Task: estimate the DFT-r2SCAN result for L12 Mn3Ir in #221.
Answer: E_f -0.4 eV atom⁻¹

Q: What does DFT-r2SCAN give for NaNb2O4 in #44?
A: The volumetric mass density is 5.01 g/cm3, the energy relative to the most stable decomposition products is 107 meV atom⁻¹, the cohesive energy Ec is 6.15 eV atom⁻¹ and the density of states at the Fermi level is 0.49 per eV per atom.

Q: What does DFT-HSE06 give for SrMgCl4 in P2/c?
A: The computed Eg is 6.5 eV.

Task: estimate the AMSET without the carriers' screening of phonons (r2SCAN's bands fitted to HSE06's, with spin-orbit coupling) result for Cu2CdSiSe4 in #121 (temperature: 300, bands: hse06, carriers: holes, doping: 19).
Answer: p-type Seebeck coefficient S (10¹⁹ cm⁻³, 300 K, AMSET) 322 μV K⁻¹, AMSET-calculated p-type power factor maximized over carrier concentration at 300 K 10.8 μW/(cm K²), doping-optimised p-type AMSET power factor along the most favourable axis at 300 K 10.9 μW/(cm K²), p-type power factor anisotropy at 300 K (AMSET, best-axis peak over worst-axis value at the same doping) 1.1 and dimensionless figure of merit at 300 K, optimized over hole concentration, for an assumed phonon thermal conductivity 0.25

Q: What does DFT-r2SCAN give for Hf4ZrC4 in #12?
A: The volumetric mass density is 11.20 g/cm3, the energy relative to the most stable decomposition products is 15 meV atom⁻¹, the cohesive energy Ec is 7.84 eV atom⁻¹ and the density of states at the Fermi level is 0.23 per eV per atom.

Task: estimate the r2SCAN+rVV10 result for BaBiO(BO3) in #62.
Answer: E_f -2.5 eV atom⁻¹

Q: What does phonons alone in r2SCAN, at 300 K give for TaNb2B4 in #71?
A: The r2SCAN electron mean free path at 300 K is 11.3 nm.

Task: estimate the r2SCAN+rVV10 result for the (110) surface of CsHg3Bi in #63.
Answer: γ_surf 0.4 J m-2